Computed values

With TM, we obtain for monoclinic PtSeS in Pm, #6 (Pm ordering, 50% unlike pairs) (remark: doubtful: it includes the strain energy of another functional's geometry) an energy relative to the P2/m order with 67% unlike pairs of 4.192 meV/atom. With DFT (LDA), we obtain for monoclinic Au3Cu3Pt2 in Pm, #6 (Pm ordering, 43% unlike pairs) (remark: doubtful: it includes the strain energy of another functional's geometry) an energy relative to the P2/m order with 67% unlike pairs of 69.81 meV/atom.